Calculated properties

amorphous As27Se42S31
functional: r2SCAN with HSE06's shift
remark: a learned potential made the glass
refractive index (1550 nm): 2.611

melt-quenched amorphous Ge–As–Se (20 at.% Ge, 46 at.% As and 34 at.% Se)
functional: r2SCAN with HSE06's shift
remark: a learned potential made the glass
refractive index (1550 nm): 3.302

melt-quenched amorphous Ge–As–Te–Se (50 at.% Ge, 18 at.% As, 16 at.% Te and 16 at.% Se)
functional: r2SCAN with HSE06's shift
remark: a learned potential made the glass
refractive index (1550 nm): 4.492

melt-quenched amorphous Ge–As–Te (50 at.% Ge, 12 at.% As and 38 at.% Te)
functional: r2SCAN with HSE06's shift
remark: a learned potential made the glass
refractive index (1550 nm): 4.660

melt-quenched amorphous Ge–Si–As–Se (18 at.% Ge, 19 at.% Si, 23 at.% As and 40 at.% Se)
functional: r2SCAN with HSE06's shift
remark: a learned potential made the glass
refractive index (1550 nm): 2.932

melt-quenched amorphous Ge–Te–Se (36 at.% Ge, 35 at.% Te and 29 at.% Se)
functional: r2SCAN with HSE06's shift
remark: a learned potential made the glass
refractive index (1550 nm): 3.506

amorphous Sb50Ge17Te24Se9
functional: r2SCAN with HSE06's shift
remark: a learned potential made the glass
refractive index (1550 nm): 5.396

amorphous Sb57Se43
functional: r2SCAN with HSE06's shift
remark: a learned potential made the glass
refractive index (1550 nm): 4.447